Compound	Space group	System	Method	a_iso(¹¹B) [MHz]	¹¹B anisotropic hyperfine constant b (A∥ = a + 2b) [MHz]	e²qQ/h for ¹¹B [MHz]	Spin-up minus spin-down electron count in the atom's Voronoi cell [electrons]
h-BN	P63/mmc, no. 194	O_N-V_B complex, at the measured lattice, charge -1, spin 1/2, about C2v symmetry, nucleus: B with 3 N at 1.39 to 1.47 Å, 1.39 Å from the atom with the most spin, mean of 2 alike	DD-PBE0 on HSE06 geometries	-8.65	3.33	3.62	-0.005